Calculated properties

VIr (No. 221) | MS1 | D(E) averaged from about 0.2 eV below to about 0.2 eV above E_F 1.027 states/eV per atom | average Fermi velocity 4.240 10⁵ m/s | degree of spin polarisation around E_F 41.52 % | maximum local spin moment 1.336 μB